Simulation summary

- three-Ga-backed N dangling-bond trap near the Si₃N₄-on-GaN(1-100) interface, 0.8 Å into the GaN from interface 1: HSE06 hybrid DFT (remark: one site in one model; shallow levels aren't counted; the carrier is trapped on other atoms nearby) stable charge with the Fermi level at the VBM of GaN 1 e, stable charge with the Fermi level at the CBM of GaN -1 e
- interstitial H near the interface of SiO2 on GaN(1-100), 2.1 Å into the amorphous SiO2 from interface 1, bonded to 1 O at charge +1, bonded to 1 Ga at charge -1: TASK (remark: one site in one model; shallow levels aren't counted; its depth differs with its charge) stable charge with the Fermi level at the VBM of GaN 1 e, stable charge with the Fermi level at the CBM of GaN -1 e
- interstitial H near the interface of pseudomorphic Al0.5Ga0.5N on GaN(0001), 6.3 Å into the Al0.5Ga0.5N from interface 1, the Ga face, (0001), of GaN against Al0.5Ga0.5N, bonded to 1 Ga + 1 N at charge +1, bonded to 1 Al + 2 Ga at charge -1: HSE06 hybrid DFT (remark: one site in one model; shallow levels aren't counted; its depth differs with its charge) stable charge with the Fermi level at the VBM of GaN 1 e, stable charge with the Fermi level at the CBM of GaN -1 e
- interstitial H near the interface of HfO2 on GaN(0001), 1.2 Å into the GaN from interface 1, the Ga face, (0001), of GaN against HfO2, bonded to 1 N at charge +1, bonded to 1 Ga + 1 Hf at charge -1: TASK (remark: one site in one model; shallow levels aren't counted; its depth differs with its charge) stable charge with the Fermi level at the VBM of GaN 1 e, stable charge with the Fermi level at the CBM of GaN -1 e